Computed values

YAu2Zn5 [Immm]
functional: DFT-r2SCAN
length of lattice vector a: 3.722 Å
b: 7.474 Å
unit cell dimension c: 10.14 Å
calculated density: 9.532 g/cc
mean NN distance: 2.637 Å
shortest Au–X distance (X in the first shell): 2.566 Å